Calculated properties

| Formula | Symmetry | Case | Theory | Remark | Result |
|---|---|---|---|---|---|
| non-crystalline In–Ga–Zn oxide with [In]:[Ga]:[Zn] = 2:1:3 | - | O atom (bonded to 1 In and 3 Zn; 3.80 Å from the defect) at an O vacancy holding two H (charge +2; as one H on metal and a hydroxyl; the missing O was bonded to 4 In; nearest metals In at 2.2 Å, In at 2.2 Å, In at 2.5 Å, Zn at 3.0 Å and In at 3.1 Å) | r²SCAN | such values missed their lab check; a learned potential made the glass; includes a lasting rearrangement of the glass | ¹⁷O QCC (C_Q) -1.73 MHz; η (EFG) 0.47 |
| InAlP2(P-4m2):C_P 3.12%, 6.8×10²⁰ cm⁻³ | - | ordered alloy, periodic array of neutral dopants, at the undoped r2SCAN lattice, no spin-orbit coupling | LAK on r2SCAN geometries | not checked against measurements | Fermi level position below the valence band maximum 0.192 eV; CBM position above EF 2.507 eV |
| rutile germania | P42/mnm, no. 136 | substitutional Hg on the Ge site, net spin 2 μB at charge 0 and 1 μB at charge -1 | DD-r2SCAN + one-dimensional multiphonon theory with HSE06 coupling | from an extrapolated curve; such values missed their lab check badly, and real capture can be far faster | electron capture cross section by direct multiphonon emission at room temperature for the defect in charge state 0 5.2e-24 cm² |
| non-crystalline In–Ga–Zn oxide with [In]:[Ga]:[Zn] = 3:1:1 | - | O atom (bonded to 3 In and 1 Ga; 2.76 Å from the defect) at an O vacancy holding one H (charge +1; as H on metal; the missing O was bonded to 3 In; nearest metals In at 2.0 Å, In at 2.1 Å, In at 2.3 Å, Zn at 2.8 Å and Ga at 3.3 Å) | HSE06 on r2SCAN geometries | such values missed their lab check; a learned potential made the glass; includes a lasting rearrangement of the glass | ¹⁷O QCC (C_Q) 3.12 MHz |